Simulation summary

Zr8C4O [P-4m2, no. 115], +1% equibiaxial strain in (001); DFT (PBEsol); mean atomic volume: 15.6 A^3/atom
Co6CrV [P-6m2, no. 187]; r2SCAN meta-GGA; mean atomic volume: 10.3 A^3/atom